DFT results

When a complex of a substitutional P impurity at the Si site and a Si vacancy (PSi–VSi) in zirconium(IV) silicate (I4₁/amd, #141) (defect charge 0, Cs point symmetry) is calculated with RPBE at r2SCAN's lattice, the mean distance from P to 4 O neighbours (for the defect's P) is 1.552 Å and the bond length O-O (at the defect) is 1.325 Å.
When a Zn atom (bonded to 4 O at 1.88 to 2.27 Å) in amorphous Ga-Zn mixed oxide with a molar Ga-to-Zn ratio of 1:5 (defect-free quenched configuration #5) is calculated with HSE06 on r2SCAN geometries (remark: such values missed their lab check; a learned potential made the glass), the quadrupole coupling C_Q of ⁶⁷Zn is 27.2 MHz.
When a complex of a substitutional Be impurity at the Ga site and Li at an interstitial site (Be_Ga–Liᵢ) in wurtzite gallium mononitride (P6₃mc, #186) (lowest-energy configuration for each charge state) is calculated with HSE06 hybrid DFT (remark: not checked against measurements), the change in formation energy at a hydrostatic volume change of -1.5% (charge 0) is -62 meV, the change in formation energy at a hydrostatic volume change of +1.5% (charge 0) is 56 meV, the change in formation energy at -2% biaxial strain in the (001) plane (charge 0) is -146 meV, the change in formation energy at +2% biaxial strain in the (001) plane (charge 0) is 103 meV, the change in formation energy at -1% strain under uniaxial stress along [100] in the most favourable orientation (charge 0) is -23 meV and the change in formation energy at +1% strain under uniaxial stress along [100] in the most favourable orientation (charge 0) is 19 meV.
We ran r2SCAN+rVV10//rev-vdW-DF2 on Ru(tmm)(CO)3 adsorbed on Al-terminated RuAl(100) precovered with 1.9 tmm per nm² (1.61 nm² cell, tmm: trimethylenemethane) (remark: the same calculation in rev-vdW-DF2 missed its lab check on clean surfaces; it binds differently on the clean surface) and found that its change in adsorption energy from the clean surface (positive if weaker) is -0.14 eV.
We ran PBEsol on HSE06 geometries on a complex of Al on a lattice site and N on a lattice site (AlC–NC) in carbon (Fd3̄m, #227) (q = -1, S = 1/2, approximate Cs symmetry) and found that its net spin on all the Al atoms is 0.00 electrons, its net spin on all the C atoms is 0.80 electrons and its net spin on all the N atoms is 0.20 electrons.
We ran r2SCAN+rVV10//rev-vdW-DF2 on the reaction Hf(CH3)2Cp2* + H* → Hf(CH3)Cp2* + CH4* on Si-terminated HfSi(210) (axes b < c < a) (remark: this method puts whole depositions too far uphill) and found that its reaction energy (each species adsorbed separately) is -0.87 eV.
When an O atom (neighbours Ga at 1.90 Å (which has 5 O), Ga at 1.99 Å (5 O), In at 2.22 Å (6 O), In at 2.37 Å (6 O)) in amorphous indium gallium zinc oxide with an atomic ratio of In:Ga:Zn = 2:3:1 (non-defective cell, melt-quench realization 2, spectrum broadened by 1 eV, photon energies calibrated using the experimental ZnO peak) is calculated with r2SCAN with half a core hole (remark: such values missed their lab check; a learned potential made the glass), the onset of the O K-edge absorption (where the cross-section reaches 0.25 Mb) is 532.61 eV, the centroid of the O K-edge absorption (over 528 to 548 eV) is 538.96 eV, the peak energy of the O K-edge absorption (1st of 3 peaks) is 534.6 eV, the peak energy of the O K-edge absorption (2nd of 3 peaks) is 538.4 eV and the peak energy of the O K-edge absorption (3rd of 3 peaks) is 543.1 eV.
We ran r2SCAN+rVV10 on the etch step (*Ge)2GeF2 + HCl(g) → (*Ge)GeClF2 + *GeH (HCl breaking the Ge-Ge back bond; once the site has reacted with 1 F2) on fluorine-passivated Ge(100)-2×1 surface with one fluorine atom on each dimer atom (periodic slab with a lateral area of 1.28 nm²) and found that its zero-point correction to the activation barrier (from the adsorbed state) is -0.10 eV, its zero-point correction to the transition-state energy (relative to the separated reactants) is -0.04 eV, its zero-point correction to the adsorption energy before reaction is 0.06 eV and its zero-point correction to the reaction energy (from the separated reactants to the product) is 0.05 eV.